Calculated properties

crystal & symmetry & method & result \\
\hline
Ti3GaH & Pm-3m, No. 221 & r2SCAN & unscreened plasma energy of free electrons 2.68 eV; lowest plasmon 4.57 eV; width of clear window above plasmon 0.00 eV; plasmonic quality −ε1/ε2 at 633 nm 0.18; sunlight absorbed by an opaque piece 40 %; daylight through a 10 nm film 25 % \\
Pd6Ag5Ga & Immm, No. 71 & r2SCAN & unscreened plasma energy of free electrons 5.45 eV; least unscreened plasma energy over polarisations 5.34 eV; plasmonic quality −ε1/ε2 at 633 nm 0.44; sunlight absorbed by an opaque piece 36 %; daylight through a 10 nm film 28 %; width of hyperbolic range 0.00 eV \\
Li2AgZnF8 & Cmmm & r2SCAN & unscreened plasma energy of free electrons 1.49 eV; least unscreened plasma energy over polarisations 0.13 eV; lowest plasmon 1.30 eV; interband onset 0.61 eV; width of clear window above plasmon 1.35 eV; sunlight absorbed by an opaque piece 80 % \\
La2Au3Al4Si2 & Cmmm, No. 65 & r2SCAN & unscreened plasma energy of free electrons 4.23 eV; least unscreened plasma energy over polarisations 2.96 eV; lowest plasmon 14.42 eV; plasmonic quality −ε1/ε2 at 633 nm 0.01; sunlight absorbed by an opaque piece 43 %; daylight through a 10 nm film 32 % \\
Mg2PtZn6 & C2/m, No. 12 & r2SCAN & unscreened plasma energy of free electrons 5.59 eV; least unscreened plasma energy over polarisations 4.67 eV; lowest plasmon 12.35 eV; plasmonic quality −ε1/ε2 at 633 nm 0.57; sunlight absorbed by an opaque piece 28 %; daylight through a 10 nm film 18 % \\
ZrAu5 & P-62m, No. 189 & r2SCAN & unscreened plasma energy of free electrons 5.16 eV; lowest plasmon 10.70 eV; sunlight absorbed by an opaque piece 46 %; daylight through a 10 nm film 28 %; width of hyperbolic range 0.00 eV; mean interband ε2 from 800 to 2500 nm 20 \\
CaFe3Ge2 & P63/mmc, No. 194 & r2SCAN & unscreened plasma energy of free electrons 4.40 eV; least unscreened plasma energy over polarisations 3.14 eV; lowest plasmon 15.73 eV; plasmonic quality −ε1/ε2 at 633 nm 0.21; sunlight absorbed by an opaque piece 44 %; daylight through a 10 nm film 36 % \\
Ca2Ga2Sn & Cmmm, No. 65 & r2SCAN & unscreened plasma energy of free electrons 5.74 eV; least unscreened plasma energy over polarisations 3.76 eV; lowest plasmon 12.85 eV; plasmonic quality −ε1/ε2 at 633 nm 0.23; sunlight absorbed by an opaque piece 36 %; daylight through a 10 nm film 29 % \\
LaCoPO (lanthanum cobalt phosphide oxide) & P4/nmm, No. 129 & r2SCAN & unscreened plasma energy of free electrons 3.38 eV; least unscreened plasma energy over polarisations 0.44 eV; lowest plasmon 14.92 eV; sunlight absorbed by an opaque piece 63 %; daylight through a 10 nm film 49 %; width of hyperbolic range 0.56 eV \\
BaNiGa3 & Cmcm, No. 63 & r2SCAN & unscreened plasma energy of free electrons 4.01 eV; least unscreened plasma energy over polarisations 3.53 eV; lowest plasmon 11.79 eV; plasmonic quality −ε1/ε2 at 633 nm 0.58; sunlight absorbed by an opaque piece 36 %; daylight through a 10 nm film 34 % \\
Fe2NiGaN & P4/mmm & r2SCAN & unscreened plasma energy of free electrons 2.48 eV; least unscreened plasma energy over polarisations 2.21 eV; lowest plasmon 16.00 eV; sunlight absorbed by an opaque piece 50 %; daylight through a 10 nm film 23 %; width of hyperbolic range 0.00 eV \\
Y6SbAs3Se2 & C2/m, No. 12 & r2SCAN+rVV10 & unscreened plasma energy of free electrons 4.09 eV; least unscreened plasma energy over polarisations 3.93 eV; lowest plasmon 16.38 eV; sunlight absorbed by an opaque piece 62 %; daylight through a 10 nm film 57 %; width of hyperbolic range 0.00 eV \\